Computed values

Task: estimate the transition-state theory on r²SCAN+rVV10 result for the reaction O-[C3H9Si]* + HfCp(OMe)3 → O-Hf(C5H5)(OMe)2* + [C3H9Si]OMe (HfCp(OMe)3 = (cyclopentadienyl)trimethoxohafnium) at a full inhibitor layer of (dimethylamino)trimethylsilane (bound by SiMe3(NMe2) + H* → SiC3H9* + C2H7N; 2.8 per nm²), less one molecule per cell, on amorphous SiO2 film surface with an areal OH density of 4.1/nm² (1.45 nm² supercell, gas pressure 10 Pa) (remark: not checked against measurements; an unconfirmed saddle; one patch of a glass that a learned potential made; the slab has a lower form; with estimated vibrations).
Answer: log10 of the prefactor of the reaction from the adsorbed state in s⁻¹ (250 °C) 9.3 and log10 of the rate constant of the reaction from the adsorbed state in s⁻¹ (250 °C) -6.5

Q: What does transition-state theory on r²SCAN+rVV10 give for the reaction [CH3S]* + Ru(tmm)(CO)3 → [CH3S]Ru(tmm)(CO)2* + CO (Ru(tmm)(CO)3 = tricarbonyl(trimethylenemethane)ruthenium) at a full inhibitor layer of methanethiol (bound by MeSH → CH3S* + ½ H2; 6.3 per nm²), less one molecule per cell, on bare ruthenium(0001) (1.57 nm² supercell, gas pressure 10 Pa) (remark: not checked against measurements; a spectator ligand has slipped on or left its metal; from a constrained structure, not a true saddle; with estimated vibrations)?
A: The log10 of the prefactor of the reaction from the adsorbed state in s⁻¹ (250 °C) is 12.5 and the log10 of the rate constant of the reaction from the adsorbed state in s⁻¹ (250 °C) is 10.5.

Q: What does transition-state theory on r²SCAN+rVV10 give for the reaction [C2H6N]* + HfCp2Cl2 → Cl* + [C2H6N]Hf(C5H5)2Cl (HfCp2Cl2 = dichlorobis(cyclopentadienyl)hafnium) at a full inhibitor layer of bis(dimethylamino)dimethylsilane (bound by SiMe2(NMe2)2 → SiC4H12N* + C2H6N*; 1.3 per nm²) on bare tungsten(110) (1.48 nm² supercell, gas pressure 10 Pa) (remark: not checked against measurements; from a constrained structure, not a true saddle; with estimated vibrations)?
A: The log10 of the prefactor of the reaction from the adsorbed state in s⁻¹ (250 °C) is 12.0 and the log10 of the rate constant of the reaction from the adsorbed state in s⁻¹ (250 °C) is -4.6.